Computed values

With DFT (PBE), we obtain for SrMg2N2 in P-3m1 a lowest optical phonon frequency at Γ (imaginary shown as negative) of 133.0 cm^-1.